Calculated properties

rhombohedral Ga8P3As5 in R3m
functional: DFT (PBEsol)
conduction-band effective mass: 0.06 m₀

hexagonal ZrHfN2 in P-6m2
functional: DFT (PBEsol)
electronic density of states near the Fermi level (within about 0.2 eV): 0.257 states/eV per atom